GGA-PBEsol run on InSc2Y3N6 [Pm, No. 6], [100], [010] shear strain component = +1.8% finished: hole eff. mass (directional harmonic avg.) = 0.433 m_e, strain energy per atom = 1.637 meV per atom, σ_shear = 2.241 GPa
GGA-PBE run on AgHgAsS3 [Cc] finished: hole eff. mass (directional harmonic avg.) = 1.147 m_e